Formula; Symmetry; Theory; Remark; Energy of mixing from GeSi2O6 and SnSi2O6 in the C222 structure [meV/atom]
SnGeSi4O12; C222; WC; doubtful: it includes the strain energy of another functional's geometry; 2.890